DFT results

With GGA-PBEsol, we obtain for a 2D form of CrAsSe4 a density of states within about 0.2 eV of the Fermi energy of 0.478 states/eV per atom, a degree of spin polarisation around E_F of 27.89 % and a largest local spin magnetic moment μ_spin of 2.353 Bohr magnetons.
Calculations on ordered Sn0.1Ge0.7Si0.2 (space group R3m) with GGA-PBE yield a ΔH_f of 0.0 eV atom⁻¹.
With rev-vdW-DF2, we obtain for ordered ZrSe0.5Te1.5 (space group P3m1) a calculated band gap of 0.0 eV.
Calculations on Ni2Cu3 (space group C2/m) ((001) in-plane biaxial strain of +2.4%) with PET-OMat-S (machine-learned potential) yield an E(ε) − E(0) of 8.612 meV/atom and an avg. in-plane stress (+ = tension) of 4.807 GPa.